DFT results

hexagonal zinc sulphide, +2% biaxial strain in the (10-10) plane, other dimensions held | LAK | computed lowest direct bandgap: 2.994 eV [measured: unstrained ZnS (2H, P63mc): band gap 3.91 eV (2 K, gap at Gamma)]
SrPtWO6 (P312) | HSE06 hybrid DFT | computed lowest direct bandgap: 3.530 eV
Na4AgCl5 (R-3m) | PBEsol0 | computed lowest direct bandgap: 5.179 eV
In3AlAs4 (P3m1), on the lattice of In3AlP4 | HISS+SOC | computed lowest direct bandgap: 1.806 eV
SrI2 (R-3m) | HSE06 hybrid DFT | computed lowest direct bandgap: 4.926 eV
TaIrSi (F-43m) | MS2 | computed lowest direct bandgap: 1.426 eV
SrWS4 (I4_1/a) | DFT (PBEsol) | computed lowest direct bandgap: 1.124 eV
CsRb3H4Po4 (Imm2) | HISS (remark: doubtful) | computed lowest direct bandgap: 0.873 eV